Calculated properties

tetragonal strontium rhodium tin germanide (Sr$_{2}$Rh$_{4}$Sn$_{3}$Ge) (space group No. 115) by r2SCAN => strontium 4d density of states at the Fermi energy per eV per strontium atom 0.39, rhodium 4d density of states at the Fermi energy per eV per rhodium atom 0.44, tin 5s density of states at the Fermi energy per eV per tin atom 0.043, tin 5p density of states at the Fermi energy per eV per tin atom 0.39, germanium 4s density of states at the Fermi energy per eV per germanium atom 0.038, germanium 4p density of states at the Fermi energy per eV per germanium atom 0.56